| crystal | symmetry | method | result |
|---|---|---|---|
| IrRuNb | P6_3/mmc, No. 194 | MACE-MPA-0 (machine-learned potential) | isotropic shear modulus μ (Hill approximation) 103.2 GPa; E_VRH 278.8 GPa; c11 493.0 GPa; c12 296.3 GPa; c13 174.2 GPa; c33 543.4 GPa |
| AgYSe2 | P-42_1m, No. 113 | LDA | mean atomic volume 22.8 Å^3/atom |